formula, space group, system, measured, theory, calculated energy band gap [eV]
Pb4BaS5, "Immm, orthorhombic", in the BaPb4Se5 lattice, -, DFT-HSE06, 1.83
SnNb3S5Se3, "P3m1, trigonal", -, -, DFT-r2SCAN, 0.00
AlO, Imm2, -3% biaxial strain in the (010) plane, -, TASK, 2.58
CoZr4Si4, "C2/m, monoclinic", -, -, DFT-HSE06, 0.00
2H-niobium diselenide, -, [1-100] axis strained uniaxially by +4.5%, "unstrained NbSe2 (P63/mmc): band gap = 0 eV (a metal, no gap)", HSE06+D3(BJ), 0.00
AlGa3TeSe3, "P3m1, trigonal", -, -, rev-vdW-DF2, 0.40
Al5In2Sb6As, "R3m, rhombohedral", "-4.5% (0001) biaxial strain, out-of-plane dimension fixed", -, PBEsol0, 1.45
HgZn3SSe3, "Pm, monoclinic", -, -, GLLB-SC, 1.27